Calculated properties

We ran DFT (PBE) on the (11-20) surface of Mg3ZnO4 in P3m1 (8.2 Å film) and found that its γ$_{surf}$ is 1.2 J/m2.
When the (110) surface of Ta2V in I4/mmm (6.7 Å film) is calculated with PET-MAD-S 1.6 (machine-learned potential), the γ$_{surf}$ is 2.7 J/m2.